Simulation summary

RuSi [Pm-3m], slip by 1/2[1-11] on (110) by PBEsol on r²SCAN geometries (remark: not checked against measurements; the energy rises all the way to the end) => γ_us (normal relaxation only) 1527 mJ/m²
reaction Ru(chd)* + O* → Ru* + cyclo[CH(O)CH2CH2CHCHCH]* on Ru(10-15), chd: 1,3-cyclohexadiene by harmonic transition-state theory on optB88-vdW//rev-vdW-DF2 (remark: the same calculation in rev-vdW-DF2 missed its lab check on barriers; the barrier may be too low, as DFT didn't follow the whole path; the barrier may be far too high, as the path may not begin at the reactant's lowest pose; only an estimate, as no saddle converged) => common logarithm of the rate constant of the forward reaction in s⁻¹ per site, at 200 °C and unit coverages -4.8, common logarithm of the rate constant of the forward reaction in s⁻¹ per site, at 300 °C and unit coverages -1.6, common logarithm of the rate constant of the forward reaction in s⁻¹ per site, at 400 °C and unit coverages 0.6, log10 of the backward rate constant in site⁻¹ s⁻¹ at 300 °C and unit coverages 10.5
near-interfacial oxygen vacancy in the SiO₂/Si(001) system, 0.6 Å into the amorphous SiO₂ from interface 2, site bonded to 2 Si, E_F at the VBM of Si, vs. O₂ molecules by r2SCAN (remark: one site in one model; not checked against measurements) => defect formation energy E_f for q = +2 8.09 eV, defect formation energy E_f for q = +1 7.53 eV, defect formation energy E_f for q = 0 5.69 eV
the gas-phase dissociative ionization e⁻ + CF2CFCF2 → CF2=C=CF2⁺ + F + 2 e⁻, parent molecule: pentafluoroallyl radical by B2GP-PLYP-D3(BJ)//ωB97X-D3(BJ) (remark: not checked against measurements) => minimum energy thermochemically required for the reaction at 0 K 12.66 eV